Calculated properties

1. tetragonal Al2Cu (I4/mcm, no. 140), bound N–vacancy pair, with the vacancy on the Al site,, nearest neighbors of N: 4 Al: r²SCAN QTAIM atomic charge q(N) -2.42 e, Bader atomic volume of nitrogen 16.1 Å3
2. beta-Si3N4, nitrogen self-interstitial (N_i), charge -1, on the N site with 3 Si at 1.73 to 1.74 Å, atom: N with 1 N at 1.54 Å and 3 Si at 1.70 to 2.15 Å, part of the defect: r²SCAN QTAIM atomic charge of N in the ground state -1.57 e